DFT results

Al (space group Fm-3m), substitutional Nb on the Al site at the 1/2⟨110⟩ 60° dislocation, b = 1/2⟨110⟩, line direction ⟨110⟩, slip plane (111), defect spacing of 8.5 Å along the line / PBEsol / distance between Nb and its closest neighboring atom at the core 2.71 Å / Löwdin charge on Nb at the dislocation core 0.10 e / lowest-energy site to core center distance 1.0 Å / ΔV/V (Voronoi) of its most favorable site in the clean core -1.8 %